Simulation summary

Ag-Ir-Cu compound Ag4IrCu3 (C2/m, #12) / DFT (r2SCAN) / ΔHf 0.23 eV/atom
Au-Cu-Hg compound AuCu2Hg (I-4m2, #119) / PET-MAD-S 1.6 (machine-learned potential) / ΔHf 0.09 eV/atom
IrTaO4 (iridium tantalum oxide) (P2/c, #13) / DFT (r2SCAN) / ΔHf -2.03 eV/atom
Sc-Ir-Hf compound ScIr2Hf (Fm-3m, #225) / PET-OMat-S (machine-learned potential) / ΔHf -0.98 eV/atom
Ti2ZnO (Cmcm) / N12 (remark: doubtful: it includes the strain energy of another functional's geometry) / ΔHf -1.36 eV/atom
Br4Cl2Cs2Ti (I4/mmm, #139) / DFT (r2SCAN) / ΔHf -1.97 eV/atom
BMgNPd (P4/nmm, #129) / PET-OMat-S (machine-learned potential) / ΔHf -0.59 eV/atom
Li2TaNbO6 (lithium tantalum niobium oxide) (R3, #146) / hybrid DFT (HSE06) / ΔHf -2.73 eV/atom